First-principles data

GGA-PBEsol gives an ordered alloy with germanium at a site fraction x = 1/16 on the tungsten sublattice of tungsten [Im-3m] (neutral W15Ge cell of symmetry Pm-3m, in tension along [100], other stresses relaxed) a true tensile stress (at 15% tensile strain) of 23.4 GPa and a true tensile stress (at 17.5% tensile strain) of 21.3 GPa.
r²SCAN gives an ordered alloy with osmium at a site fraction x = 1/16 on the ruthenium sublattice of ruthenium [P6_3/mmc] (neutral Ru15Os cell of symmetry P-6m2, in tension along [0001], other stresses relaxed) a true tensile stress (at 10.4% tensile strain) of 44.7 GPa, a true tensile stress (at 10.9% tensile strain) of 44.4 GPa, a true tensile stress (at 12.5% tensile strain) of 43.7 GPa and a true tensile stress (at 15% tensile strain) of 41.5 GPa.